Within hybrid DFT (HSE06), HgZn3O4 (Pmn21) is found to have a high-frequency dielectric constant ε_∞ of 4.70, an index of refraction of 2.17, a birefringence of 0.038, a below-gap reflectance of 0.136 and an α_e of 13.8 Å³ per formula unit.
Within r²SCAN+U, MnSn(BO3)2 (R-3) is found to have a 1D u_rms(Mn) at 298 K of 0.076 Å, a 1D u_rms(Sn) at 298 K of 0.059 Å, a 1D u_rms(B) at 298 K of 0.069 Å and a 1D u_rms(O) at 298 K of 0.077 Å.
AgCr4SnSe8 (F-43m) was studied in DFT (r2SCAN), where its net magnetization equals 0.85 Bohr magnetons per atom.
Valence-band holes in αII-vanadium oxyphosphate was studied in r²SCAN + SOC, where its S at carrier concentration 1e+18 cm⁻³ and T = 600 K equals 707 μV/K, its S at carrier concentration 1e+19 cm⁻³ and T = 600 K equals 509 μV/K, its S at carrier concentration 1e+20 cm⁻³ and T = 600 K equals 314 μV/K and its S at carrier concentration 1e+21 cm⁻³ and T = 600 K equals 142 μV/K.
Within DFT (r2SCAN), CaLaAl3O7 (Cmm2) is found to have an rms vibrational amplitude of Ca in the a direction at 298 K of 0.079 Å, a root-mean-square displacement of calcium atoms along b at 298 K of 0.126 Å, a Ca c-axis RMS displacement at 298 K of 0.089 Å, an rms vibrational amplitude of La in the a direction at 298 K of 0.089 Å, a root-mean-square displacement of lanthanum atoms along b at 298 K of 0.065 Å and a La c-axis RMS displacement at 298 K of 0.073 Å.
MgPtAsO6 (P-31c) was studied in DFT (r2SCAN), where its mean on-site force constant Φ_ii of Mg equals 104 N/m, its mean on-site force constant Φ_ii of Pt equals 795 N/m, its mean on-site force constant Φ_ii of As equals 393 N/m and its mean on-site force constant Φ_ii of O equals 253 N/m.
SrLaCrO4 (I4mm) (T/K = 300) was studied in r²SCAN+U, where its lattice thermal conductivity along the a axis within a single 100 nm grain equals 4.2 W/(m·K), its intragrain lattice thermal conductivity along b for a grain size of 100 nm equals 4.2 W/(m·K) and its lattice thermal conductivity κ_L of an individual 100 nm crystallite along the c axis equals 3.7 W/(m·K).
Within DFT (r2SCAN), Cu2GaBS4 (I-4) (T/K = 600) is found to have a percentage ratio of third-order to harmonic forces under classical thermal sampling of 24, a four-phonon percentage of the total scattering rate of heat-carrying phonons of 16 and a percentage contribution of tunneling to thermal conductivity of 6.